Calculated properties

compound & space group & functional & result \\
\hline
AlIn$_{2}$N$_{3}$ & P3m1 & SevenNet-0+D3(BJ) (machine-learned potential) & volume per atom 13.9 Å3/atom \\
Co$_{16}$Ge$_{6}$SiW$_{6}$ & Fm$\bar{3}$m & PBE & net spin moment 0.00 μB per atom \\